First-principles data

When an O atom (bonded to 3 Ga; 3.74 Å from the defect) at interstitial H (charge -1; as H on metal; nearest metals Ga at 1.5 Å, Zn at 2.0 Å, Ga at 3.0 Å, Ga at 3.3 Å and Ga at 3.3 Å) in Ga-Zn-O in the amorphous phase (Ga:Zn at. ratio 5:1) is calculated with r²SCAN (remark: such values missed their lab check; a learned potential made the glass; usually not the lowest form at this charge; includes a lasting rearrangement of the glass), the C_Q(¹⁷O) is 5.22 MHz and the quadrupolar asymmetry is 0.15.
We ran LAK on r2SCAN geometries on an O atom (bonded to 3 In and 1 Zn; 3.67 Å from the defect) at an O vacancy (charge 0; the missing O was bonded to 2 In and 2 Zn; nearest metals In at 1.7 Å, Zn at 2.1 Å, Zn at 2.4 Å, In at 2.6 Å and Zn at 3.2 Å) in amorphous In-Zn oxide (In:Zn = 1:2) (remark: such values missed their lab check; a learned potential made the glass; it may ionize in a larger cell) and found that its C_Q(¹⁷O) is -2.47 MHz.